| Compound | Case | Theory | Remark | Result |
|---|---|---|---|---|
| orthorhombic Pca2_1 ZrO₂ with La and Y on 6.25% and 6.25% of the cation sites and compensating V_O on 3.12% of the O sites | fully relaxed (zero stress), one Zr₂₈La₂Y₂O₆₂ SQS realization, single ferroelectric domain, Voigt axes 1 ∥ long lattice vector and 3 ∥ P counted from fluorite | DFT-r2SCAN | not checked against measurements; the polar phase is strongly distorted; functionals disagree widely | piezoelectric tensor component e33 -0.33 C/m2 |
| anion-doped polar o-Hf₀.₅Zr₀.₅O₂ with 3.12% of the anion sites occupied by N and 1.56% of the O sites vacant as charge compensation | (001) film, 0% biaxial strain, Hf₁₆Zr₁₆O₆₁N₂ SQS cell, single domain, axis 1 = long axis, axis 3 ∥ P (fluorite reference) | DFT-PBEsol | not checked against measurements | piezoelectric tensor component e33 -1.10 C/m2; piezoelectric tensor component e31 -1.26 C/m2; piezoelectric tensor component e32 -1.38 C/m2; piezoelectric tensor component e15 -0.18 C/m2; piezoelectric tensor component e24 0.69 C/m2 |
| wurtzite ZnO with 25% Ca on the cation sublattice | (0001) layer biaxially strained by -3%, one quasi-random Zn₃₆Ca₁₂O₄₈ structure, one polar domain | DFT-PBEsol | not checked against measurements | piezoelectric tensor component e33 1.09 C/m2; piezoelectric tensor component e31 -0.71 C/m2; piezoelectric tensor component e15 -0.60 C/m2; clamped-film piezoelectric coefficient e31,f -1.30 C/m2 |
| wurtzite AlN carrying Ca on the cation sublattice at 8.33% site occupancy and O on the anion sublattice at 8.33% site occupancy | unstressed single-domain crystal, disorder represented by a single Al₄₄Ca₄N₄₄O₄ quasirandom cell | DFT (LDA) | not checked against measurements | piezoelectric tensor component e33 1.82 C/m2; piezoelectric tensor component e31 -0.71 C/m2; piezoelectric tensor component e15 -0.38 C/m2; clamped-film piezoelectric coefficient e31,f -1.40 C/m2 |